ZrTe [Pnma], lattice parameters set to TiTe values by DFT (r2SCAN) (remark: without LO-TO splitting) -> highest zone-center phonon 268 cm-1
BaGeSi [P-6m2] by sX-LDA -> density of states within about 0.2 eV of the Fermi level 0.505 states/eV per atom
Ge2Si [Imma] by DFT (r2SCAN) -> volume 21.8 Å³/atom
V3CrSe8 [P-3m1] by DFT (r2SCAN) (remark: doubtful: it includes the strain energy of another functional's geometry) -> energy of mixing from VSe2 and CrSe2 in the P-3m1 structure 4.761 meV/atom